First-principles data

Q: What does r²SCAN+rVV10 give for LaZnSn(11-28) surface [P6<sub>3</sub>/mmc]?
A: The workfunction is 3.61 eV.

Q: What does DFT-r2SCAN give for Zr<sub>2</sub>Se<sub>2</sub>S(131) surface [C2/m]?
A: The workfunction is 3.85 eV.